r2SCAN gives Y2Ru3Li in R-3m an atomic volume of 18 Å³ per atom. r2SCAN predicts that Sr2ZrSnO6 in P4/mmm has an atomic volume of 14 Å³ per atom. MACE-MPA-0 (machine-learned potential) predicts that SrTiNiAs2 in F222 has a heat of formation of -0.8 eV per atom. SCAN predicts that HfTiNi2Si2 in R3m (biaxial ε_∥ = -0.5%, (0001) plane) has a computed band gap E_g of 0.9 eV. revTPSS predicts that Ge4S3Se in Pmm2 has a computed band gap E_g of 0.5 eV. SevenNet-l3i5 (machine-learned potential) predicts that IrAlCoCu in P3m1 has a heat of formation of -0.1 eV per atom. r2SCAN gives Ni in Fm-3m an electronic density of states near the Fermi level (within about 0.2 eV) of 1.409 states/eV per atom, an average Fermi velocity of 3.238 10⁵ m/s, a spin polarisation near the Fermi level of -80.52 % and a largest atomic spin magnetic moment of 0.757 μ_B. As measured, it has an ordered moment of 0.6 μB (fcc, for Ni, 0 K, neutron diffraction). PBEsol predicts that TiCoGe in P-62m (ε_[0001] = -0.8%, uniaxial) has a computed band gap E_g of 0.0 eV.